Computed values

| Crystal | System | Functional | Remark | Calculated band center of the majority-spin In s states within the gap relative to E_VBM [eV] | Calculated minimum energy of the majority-spin In s impurity band in the band gap, measured from the valence-band edge [eV] | Calculated upper edge of the majority-spin indium s level in the band gap above the valence-band maximum [eV] | Fractional occupation of the majority-spin In s level within the gap [%] | In-projected weight of the majority-spin In s level within the bandgap [%] |
|---|---|---|---|---|---|---|---|---|
| bulk ZnTe (F-43m) in which 1.56% of the zinc sites are occupied by indium (impurity density 2.8×10²⁰ cm⁻³) | ordered doping with neutral centers, lattice parameters constrained to undoped r2SCAN+rVV10 values, excluding spin-orbit coupling | TASK on r²SCAN geometries | not checked against measurements | 1.97 | 1.79 | 2.02 | 100 | 28 |